Simulation summary

Task: estimate the LDA result for IrCo3Ni (space group R3m).
Answer: theoretical band gap 0.0 eV